When the aqueous cleavage of the Ga-O bond of [Ga(OH)3-OSi(OH)3]⁻ (a cluster model of a silicate of Ga) by F⁻ (3 further explicit waters, etchant at 1 mol/L, a path on which the metal first binds the new group) is calculated with ωB97M-V/C-PCM//B3LYP-D4 (remark: this method missed its lab check; continuum solvation is poor at so high a charge; includes the metal's uptake of water; the metal may hold too few waters; forms with a further bridge, which can be much lower, were left out), the ΔGRC relative to isolated reactants (T = 25 °C) is 11.9 kJ mol⁻¹, the Gibbs free energy change at 25 °C from the separated reactants to transition state 1 (Ga-F bond-forming step) is 29.5 kJ mol⁻¹, the ΔG(separated reactants → intermediate) at 25 °C, with the bond still intact and a new ligand other than water on the metal is 26.3 kJ mol⁻¹, the G(TS2) − G(separated reactants) for the Ga–O bond-breaking step at 25 °C is 49.1 kJ mol⁻¹ and the ΔGPC relative to isolated reactants (T = 25 °C) is 40.4 kJ mol⁻¹. When an adlayer of NH3 on Mo(321) (1.11 nm² cell) is calculated with RPBE//rev-vdW-DF2, the average adsorption energy per adsorbate at a coverage of 0.9 nm⁻² (negative if bound) is -0.76 eV, the average adsorption energy per adsorbate at a coverage of 3.6 nm⁻² (negative if bound) is -0.56 eV, the average adsorption energy per adsorbate at a coverage of 5.4 nm⁻² (negative if bound) is -0.42 eV and the average adsorption energy per adsorbate at a coverage of 7.2 nm⁻² (negative if bound) is -0.26 eV. We ran ωB97M-V//ωB97X-D3(BJ) on gaseous CH3NHCHCH3 (remark: not checked against measurements; the ion is at best metastable) and found that its EA (adiabatic) is -0.45 eV. When O on N's site (4.3 Å into the electrode from the electrode's outer plane; nearest its centre are O at 0.0 Å, Ti at 2.2 Å and Ti at 2.2 Å) in a stack of stack of ZrO2 (monoclinic, (010) orientation) between TiN(001) electrodes with its oxygen content raised by 5.5 atoms/nm² is calculated with PBEsol on r2SCAN geometries (remark: atoms' shifts narrowly missed their lab check; one small model of the interface), the mean initial-state Ti 2p core-level shift (CLS) in binding energy due to the defect for 2 atoms at 2.2 Å from its centre (lower in value of 2 inequivalent sets there) is 0.02 eV, the defect-induced initial-state Ti 2p binding-energy shift averaged over 2 atoms 2.2 Å from the defect center (higher-valued of 2 site types at that distance) is 0.17 eV, the defect-induced initial-state Ti 2p binding-energy shift averaged over 2 atoms 2.3 Å from the defect center is -0.01 eV, the defect-induced initial-state N 1s binding-energy shift averaged over 2 atoms 2.9 Å from the defect center is -0.05 eV and the defect-induced initial-state N 1s binding-energy shift averaged over 8 atoms 3.0 Å from the defect center is 0.06 eV. When TaF5 adsorbed on Ru(0001), with a quarter layer of O in hcp hollows (2×2) (coverage 0.99 per nm², intact) is calculated with r2SCAN+rVV10, the closest bonding distance of adsorbate F to surface Ru is 2.21 angstrom, the closest bonding distance of adsorbate Ta to surface O is 2.09 angstrom and the largest adsorption-induced change in Ta-F bond length is 0.136 angstrom. When the etch step (*Si)2(*SiF)GeF → the surface without it + GeF2(g) (GeF2 leaving, with its neighbour's F; Ge in place of the reacting Si atom) on mono-F-terminated Si(100)-(2×1) (one F bonded to each dimer atom) (1.18 nm² cell) is calculated with RPBE//r2SCAN+rVV10 (remark: not checked against measurements; for the first to leave a perfect terrace), the ΔE to the adsorbed final state, prior to desorption is 3.53 eV. We ran scalar-relativistic r2SCAN on an isolated pair of neutral Mo and Rh atoms (lowest electronic state found) and found that its energy gap between the two lowest electronic configurations found at 0.4 Å is 0.26 eV, its energy gap between the two lowest electronic configurations found at 0.45 Å is 0.30 eV, its energy gap between the two lowest electronic configurations found at 0.5 Å is 0.29 eV, its energy gap between the two lowest electronic configurations found at 0.6 Å is 0.19 eV, its energy gap between the two lowest electronic configurations found at 0.7 Å is 0.08 eV and its energy gap between the two lowest electronic configurations found at 0.8 Å is 0.61 eV. We ran PBEsol ΔSCF on r2SCAN+rVV10 geometries on a surface Ti atom (bonded to 7 Si, and to F of the adsorbate; level with the adsorbate-free surface's top heavy atom) beside intact adsorbed SiF4 on clean C54-TiSi2(001) (coverage 0.64 per nm²) (remark: its lab check passed, but had no case like this; the thin slab distorts; the surface is metastable, as it has a lower form; a bond of the surface opens) and found that its Ti 2p3/2 binding energy shift relative to the substrate peak is 0.73 eV.